Computed values

## Ru(0001) surface with a monolayer of hydrogen adsorbed at fcc hollow sites, surface Ru atom (bonded to 2 H and 9 Ru, and to O of the adsorbate; level with the adsorbate-free surface's top heavy atom; one of 3 alike) beside reacted O2 (turned into HO2 (with H from the slab, on Ru)), surface concentration Γ = 0.99 nm⁻²
r²SCAN+rVV10 results
remark: other products may be lower
smallest bonded Ru–H distance: 1.88 angstrom
longest Ru-H bond distance: 1.92 angstrom
minimum bond distance r$_{min}$(Ru–Ru): 2.58 angstrom
largest bond length d(Ru–Ru): 2.77 angstrom
Ru–O(ads) bond length: 2.13 angstrom